Compound & Case & Functional & Remark & ΔE$_{rxn}$ (electronic) [eV] & ΔG$_{rxn}$ (200 °C, each gas at 1 bar) [eV] & ΔG$_{rxn}$ (300 °C, each gas at 1 bar) [eV] & ΔG$_{rxn}$ (400 °C, each gas at 1 bar) [eV] \\
\hline
reaction 7 TiSi(s) + SiH3N(CH3)2(g) → 4 TiSi2(s) + 2 TiC(s) + TiN(s) + 9/2 H2(g) & - & rev-vdW-DF2 & not checked against measurements & -2.38 & -4.92 & -5.29 & -5.67 \\
reaction 2 Co(iPr-dad)2(g) + 9 Al(CH3)3(g) + 49/6 H2(g) → Co2Al9(s) + 76/9 CH3CHCH2(g) + 8 HCN(g) + 77/3 CH4(g) & iPr-dad: 1,4-diisopropyl-1,4-diazabutadiene & RPBE//rev-vdW-DF2 & this method missed its lab check, putting depositions too far uphill & -10.35 & -24.73 & -27.72 & -30.61 \\
the reaction MoBr4(g) + 2 chd(g) → Mo(s) + 2 C6H6(g) + 4 HBr(g) & chd: 1,3-cyclohexadiene & RPBE//rev-vdW-DF2 & this method missed its lab check, putting depositions too far uphill & 0.52 & -1.60 & -1.95 & -2.31 \\
reaction NiCp(NO)(g) + 4 SiH3Cl(g) → NiSi2(s) + 1/3 CpH(g) + 2 SiCl2(g) + 2/3 C2H2(g) + HCN(g) + CO(g) + 19/3 H2(g) & - & RPBE//rev-vdW-DF2 & this method missed its lab check, putting depositions too far uphill & 3.12 & -1.36 & -2.18 & -3.01 \\
the reaction RuO4(g) + 8 N2H4(g) → Ru(s) + 12 H2(g) + 8 N2(g) + 4 H2O(g) & - & optB88-vdW//rev-vdW-DF2 & this method missed its lab check, putting depositions too far uphill & -8.78 & -21.16 & -23.09 & -25.06 \\
the reaction Ta(CH3)3Cl2(g) + 5 SiH2I2(g) → TaSi2(s) + 5/2 SiI4(g) + 1/2 SiCl2(g) + 3 H2(g) + 3 CH4(g) + HCl(g) & - & rev-vdW-DF2 & this method missed its lab check, putting depositions too far uphill & -2.76 & -4.22 & -4.54 & -4.85 \\
reaction Sc(Me-amd)Cp2(g) + 23/4 [AlH(CH3)2]2(g) → Al3Sc(s) + 12/5 AlCp(g) + 61/10 Al(CH3)3(g) + 2 HCN(g) + 59/10 H2(g) + 47/10 CH4(g) & Me-amd: N,N'-dimethylacetamidinate & r2SCAN+rVV10//rev-vdW-DF2 & this method missed its lab check, putting depositions too far uphill & 10.31 & 0.40 & -1.47 & -3.34 \\
reaction Rh(hfac)(CO)2(g) + 1/2 BH3(g) → Rh(s) + 1/2 BH2OC(CF3)(CHC(CF3)(O))(g) + 1/2 Hhfac(g) + 2 CO(g) & Hhfac: hexafluoroacetylacetone (enol), hfac: hexafluoroacetylacetonate & r2SCAN+rVV10//rev-vdW-DF2 & this method missed its lab check, putting depositions too far uphill & 0.50 & -0.59 & -0.80 & -1.01 \\
reaction Ni(CH2CHCH2)Cp(g) + SiH3CH3(g) → NiSi(s) + 9/5 CpH(g) + 13/5 H2(g) & - & RPBE//rev-vdW-DF2 & this method missed its lab check, putting depositions too far uphill & -0.19 & -1.72 & -1.98 & -2.24 \\
reaction 9 CoSi2(s) + CoCp(CO)2(g) → 10 CoSi(s) + SiO2(s) + 7 SiC(s) + 5/2 H2(g) & - & r2SCAN+rVV10//rev-vdW-DF2 & this method missed its lab check, putting depositions too far uphill & -10.56 & -10.84 & -10.80 & -10.74 \\
reaction Pt(CH3)2(cod)(g) + 1/2 Si2Cl6(g) → PtSi(s) + CH2CHCCH(g) + 1/2 C2H4(g) + 3/2 C2H2(g) + 2 CH3(g) + 3 HCl(g) & cod: 1,5-cyclooctadiene & optB88-vdW//rev-vdW-DF2 & this method missed its lab check, putting depositions too far uphill & 10.65 & 4.69 & 3.62 & 2.55 \\
the reaction MoI4(g) + 3 SiH3N(CH3)2(g) → MoSi2(s) + SiI4(g) + 3 HN(CH3)2(g) + 3 H2(g) & - & RPBE//rev-vdW-DF2 & this method missed its lab check, putting depositions too far uphill & -2.40 & -3.64 & -3.91 & -4.19 \\
reaction Ir(acac)(CO)2(g) + Al(C2H5)3(g) → IrAl(s) + CH3C(O)CHCCH2(g) + 3 C2H4(g) + 2 CO(g) + H2(g) + H2O(g) & acac: acetylacetonate & r2SCAN+rVV10//rev-vdW-DF2 & this method missed its lab check, putting depositions too far uphill & 4.18 & -0.47 & -1.32 & -2.16 \\
the reaction 2 Co(Me-amd)2(g) + SiH2Cl2(g) → Co2Si(s) + 2 HMe-amd(g) + 2 CH3NCNCH3(g) + C2H4(g) + 2 HCl(g) & HMe-amd: N,N'-dimethylacetamidine, Me-amd: N,N'-dimethylacetamidinate & r2SCAN+rVV10//rev-vdW-DF2 & this method missed its lab check, putting depositions too far uphill & 1.65 & -1.13 & -1.67 & -2.21 \\
reaction Nb(CH3O)5(g) + 8 SiH2I2(g) → NbSi2(s) + 5 SiI3OCH3(g) + SiH3I(g) + 13/2 H2(g) & - & rev-vdW-DF2 & this method missed its lab check, putting depositions too far uphill & -3.35 & -4.79 & -5.07 & -5.36 \\
net deposition reaction TiCl$_{4}$ (g) + 4 SiH$_{3}$N(CH$_{3}$)$_{2}$ (g) -> TiSi$_{2}$ (s) + 4 CH$_{3}$NCH$_{2}$ (g) + 2 SiCl$_{2}$ (g) + 8 H$_{2}$ (g) & - & rev-vdW-DF2 & this method missed its lab check, putting depositions too far uphill & 8.26 & 1.79 & 0.66 & -0.49 \\
reaction Ir(C2H4)2Cp(g) + 37/4 O2(g) → Ir(s) + C2H4(g) + 7 CO2(g) + 9/2 H2O(g) & - & RPBE//rev-vdW-DF2 & this method missed its lab check, putting depositions too far uphill & -38.80 & -39.93 & -40.22 & -40.50 \\
reaction 3 Ir(EtCp)(cod)(g) + 5 SiH4(g) → Ir3Si5(s) + 3 cyclo[C(CHCH3)CHCHCHCH](g) + 6 C2H4(g) + 3 C2H2(g) + 5/2 H2(g) + 6 CH4(g) & cod: 1,5-cyclooctadiene & RPBE//rev-vdW-DF2 & this method missed its lab check, putting depositions too far uphill & -2.61 & -12.81 & -14.89 & -16.96 \\
the reaction 1/3 [CuCl]3(g) → Cu(s) + 1/2 Cl2(g) & - & rev-vdW-DF2 & this method missed its lab check, putting depositions too far uphill & 0.62 & 0.59 & 0.58 & 0.57 \\
reaction Rh(C2H4)2Cp(g) + Al(N(CH3)2)3(g) → RhAl(s) + CpH(g) + 2 CH3NCH2(g) + 2 C2H4(g) + HCN(g) + H2(g) + CH4(g) & - & rev-vdW-DF2 & this method missed its lab check, putting depositions too far uphill & 2.62 & -2.36 & -3.26 & -4.16 \\
the reaction Ti(C6H6)2(g) + 2 Al(CH3)2Cl(g) + 39/2 H2(g) → TiAl(s) + Al(CH3)Cl2(g) + 15 CH4(g) & - & r2SCAN+rVV10//rev-vdW-DF2 & this method missed its lab check, putting depositions too far uphill & -17.22 & -10.88 & -10.18 & -9.41 \\
reaction Co(CH2CHCH2)(CO)3(g) + 4 SiH3Cl(g) → CoSi2(s) + CH3CHCH2(g) + 2 SiCl2(g) + 3 CO(g) + 11/2 H2(g) & - & rev-vdW-DF2 & this method missed its lab check, putting depositions too far uphill & 2.87 & -1.45 & -2.27 & -3.09 \\
reaction Ir(CH2CHCH2)(CO)3(g) → Ir(s) + 13/4 C(s) + 3/2 CO2(g) + 5/4 CH4(g) & - & rev-vdW-DF2 & this method missed its lab check, putting depositions too far uphill & -3.53 & -4.22 & -4.36 & -4.49 \\
the reaction 1/2 TiSi2(s) + SiH2I2(g) → 2 Si(s) + 1/2 TiI4(g) + H2(g) & - & rev-vdW-DF2 & this method missed its lab check, putting depositions too far uphill & -0.34 & -0.53 & -0.57 & -0.60 \\
reaction 13 Al(CH3CH(CH2)CH3)3(g) + 3 TiCl4(g) → Ti3Al(s) + 12 Al(CH3CH(CH2)CH3)2Cl(g) + 15/2 CH3CH(CH3)CH3(g) + 15/2 CH3C(CH2)CH3(g) & - & r2SCAN+rVV10//rev-vdW-DF2 & this method missed its lab check, putting depositions too far uphill & -0.77 & -9.79 & -11.59 & -13.35 \\
reaction 5/2 [AlCl3]2(g) + TiF4(g) + 13/2 H2(g) → Al3Ti(s) + 2 AlClF2(g) + 13 HCl(g) & - & r2SCAN+rVV10//rev-vdW-DF2 & this method missed its lab check, putting depositions too far uphill & 16.23 & 12.50 & 11.74 & 10.99 \\
the reaction 5/16 Mo3Si(s) + SiHCl3(g) → 3/16 Mo5Si3(s) + 3/4 SiCl4(g) + 1/2 H2(g) & - & optB88-vdW//rev-vdW-DF2 & not checked against measurements & -0.14 & -0.21 & -0.22 & -0.23 \\
reaction RuH2(PF3)4(g) + 1/2 [AlCl3]2(g) + 1/2 H2(g) → RuAl(s) + 4 PF3(g) + 3 HCl(g) & - & r2SCAN+rVV10//rev-vdW-DF2 & this method missed its lab check, putting depositions too far uphill & 5.63 & 1.75 & 1.00 & 0.27 \\
reaction 5/6 NbSi2(s) + Nb(CH3)3Cl2(g) → 11/6 NbC(s) + 7/6 SiC(s) + 1/2 SiCl4(g) + 9/2 H2(g) & - & r2SCAN+rVV10//rev-vdW-DF2 & this method missed its lab check, putting depositions too far uphill & -1.01 & -3.64 & -4.01 & -4.39 \\